Calculated properties

reaction Rh(EtCp)(cod)(g) + 81/4 O2(g) → Rh(s) + 15 CO2(g) + 21/2 H2O(g), cod: 1,5-cyclooctadiene | CCSD(T) with measured sublimation enthalpies | ΔH_r at 298 K -89.61 eV
reaction 1/2 [IrCl3]2(g) + 3/2 SiH(CH3)3(g) → Ir(s) + 3/2 SiCl(CH3)3(g) + 3/2 HCl(g) | ωB97M-V with measured sublimation enthalpies (remark: this method missed its lab check) | ΔH_r at 298 K -4.08 eV
the reaction Ru(EtCp)(dmpd)(g) + 14 NH3(g) → Ru(s) + 14 HCN(g) + 24 H2(g), dmpd: 2,4-dimethylpentadienyl | ωB97M(2) with measured sublimation enthalpies (remark: the same calculation in ωB97M-V missed its lab check) | ΔH_r at 298 K 25.59 eV
reaction of Mo(PF3)6 vapor with 3 equiv of O2 gas yielding solid molybdenum and 6 equiv of POF3 gas | ωB97M(2) with measured sublimation enthalpies (remark: the same calculation in ωB97M-V missed its lab check) | ΔH_r at 298 K -14.73 eV
deposition reaction Co(CO)4 + 2 SiHCl3 + 2 H2 → CoSi2 + 4 CO + 6 HCl (solid CoSi2, all other species gaseous) | ωB97M-V with measured sublimation enthalpies and rev-vdW-DF2's formation energy of the solid (remark: this method missed its lab check) | ΔH_r at 298 K 3.20 eV
the reaction Ni(dmap)2(g) + 4 SiH2I2(g) → NiSi2(s) + 2 CH3N(CH3)CH2C(CH3)O(g) + 2 SiI4(g) + 5 H2(g), dmap: 1-dimethylamino-2-propoxide | ωB97M-V with measured sublimation enthalpies and rev-vdW-DF2's formation energy of the solid (remark: this method missed its lab check) | ΔH_r at 298 K -0.57 eV
reaction 3 Al(CH3CH(CH2)CH3)3(g) + Ti(N(CH3)2)4(g) → Al3Ti(s) + 9 CH3C(CH2)CH3(g) + 4 CH3NCH2(g) + 13/2 H2(g) | ωB97M(2) with measured sublimation enthalpies and rev-vdW-DF2's formation energy of the solid (remark: the same calculation in ωB97M-V missed its lab check) | ΔH_r at 298 K 10.35 eV